Computed values

Calculations on Cr substituting for Mn in Sc2MnRh5B2 (space group P4/mbm) (1 in 4) with r2SCAN meta-GGA (remark: not the ground state) yield a lattice constant a of 9.324 Å, a c-axis length of 3.049 Å, a mean distance between the dopant and its 8 nearest neighbours of 2.613 Å and a volume change per atom of -0.030 %.